DFT results

Formula & Space group & System & Theory & Mean nearest-neighbour (NN) spacing [Å] & Vertical distance between the film's topmost and bottommost nuclei [Å] & Minimum interatomic distance [Å] \\
\hline
RuCuAl$_2$ intermetallic & P4/mmm, No. 123 & (110) surface plane, d$_{slab}$ = 4.3 Å & LDA & 2.529 & 2.238 & 2.513 \\
aluminum niobium oxide (AlNbO$_4$) & Cmmm, No. 65 & (010) surface plane, d$_{slab}$ = 6.6 Å & GGA-PBE & 1.893 & 6.071 & 1.827 \\
hafnium titanium oxide (HfTiO$_4$) & P2$_1$/m, No. 11 & (010) surface plane, d$_{slab}$ = 3.8 Å & GGA-PBEsol & 1.855 & 2.484 & 1.803 \\
(10$\bar{1}$0) CsNiCl3-type CsCdBr$_3$ surface & - & d$_{slab}$ = 6.6 Å & r²SCAN & 2.958 & 4.364 & 2.761 \\
manganese silicide (Mn$_3$Si) & Fm$\bar{3}$m, No. 225 & (110) surface plane, d$_{slab}$ = 7.9 Å & GGA-PBEsol & 2.383 & 6.050 & 2.353 \\
BaSb2 & C2/m & (010) surface, 10.3 Å film & GGA-PBE & 3.093 & 7.621 & 2.811 \\
(110) Ti surface & Fm$\bar{3}$m, No. 225 & d$_{slab}$ = 5.7 Å & GGA-PBEsol & 2.694 & 4.046 & 2.694 \\
rhodium germanide (RhGe) & Pnma, No. 62 & (001) surface plane, d$_{slab}$ = 9.7 Å & GGA-PBE & 2.468 & 8.490 & 2.457 \\
Zr$_2$Al intermetallic & I4/mcm, No. 140 & (101) surface plane, d$_{slab}$ = 8.5 Å & GGA-PBE & 2.816 & 6.781 & 2.692 \\
zirconium titanium oxide (ZrTiO$_4$) & Pmn2$_1$, No. 31 & (100) surface plane, d$_{slab}$ = 3.9 Å & GGA-PBE & 1.848 & 2.472 & 1.820 \\
Pb4SnSe5 & I4/mmm & (100) surface, 8.8 Å film & GGA-PBE & 2.869 & 6.602 & 2.818 \\
(110) ThSi2-type BaGe$_2$ surface & - & d$_{slab}$ = 8.3 Å & GGA-PBEsol & 2.745 & 6.688 & 2.413 \\
SnGeO4 & I41/a & (001) surface, 10.7 Å film & r²SCAN & 1.855 & 10.02 & 1.784 \\
beryllium tin arsenide (BeSnAs$_2$) & R3m, No. 160 & (11$\bar{2}$0) surface plane, d$_{slab}$ = 7.9 Å & LDA & 2.307 & 6.539 & 2.175 \\
zirconium platinum silicide (ZrPtSi$_2$) & Pmc2$_1$, No. 26 & (010) surface plane, d$_{slab}$ = 13.8 Å & GGA-PBEsol & 2.536 & 12.84 & 2.452 \\
(110) cubic Na$_3$Bi surface & - & d$_{slab}$ = 13.4 Å & GGA-PBEsol & 3.202 & 11.29 & 3.122 \\